Calculated properties

Formula & System & Functional & Remark & Binding energy (positive if bound) relative to interstitial H 5.0 Å into the amorphous SiO2 (Fermi level at mid-gap of amorphous InGaZnO4) [eV] \\
\hline
oxygen vacancy with incorporated hydrogen near the interface of amorphous SiO$_2$ on amorphous InGaZnO$_4$, model 2 & 5.7 Å deep in a-SiO$_2$, measured from interface 1 & HSE06 & one site in one model; the passivant doesn't stay bonded at the defect; binding against interstitial H probably comes from the glass's unlike sites, not an attraction; its depth differs with its charge; not checked against measurements & 0.64 \\